r2SCAN predicts that ScHfOs2Ir6 (space group Amm2) has a mass density of 19.35 g/cm^3, an energy relative to competing phases of 78 meV atom⁻¹, a cohesive energy of 7.46 eV/atom and a density of states at the Fermi energy of 0.61 per eV per atom.
r2SCAN+D4 predicts that Bi5 I5 S3 Se2 (space group No. 8) has a cell volume per atom of 33.1 Å³/atom.
r2SCAN+rVV10 gives gadolinium tritelluride (GdTe3) (space group No. 63) a magnetic moment of 0.00 μB per atom.
r2SCAN+U gives Sr2Fe2W2O11 (space group R32) a magnetic moment of 0.00 μB per atom.
r2SCAN+U gives Ba3 Mn1 Nb1 O7 (space group No. 107) (remark: the magnetic order is undecided) a largest site-resolved magnetic moment of 3.51 Bohr magnetons, a saturation magnetic polarisation J_s of 0.25 T, a magnitude of the spin polarization at the Fermi level of 78 % and a min(E_non-FM) − E_FM of 0.0 meV per magnetic atom.
r2SCAN+rVV10 gives Cl3 Cr1 Tl1 (space group No. 15) a magnetic moment of 0.00 μB per atom.
PBE gives Nb4IrB4 (space group C2/m) a magnetic moment of 0.00 μB per atom.
PBEsol predicts that LuPaIr2 (space group C2/m) has an enthalpy of formation of -0.89 eV/atom.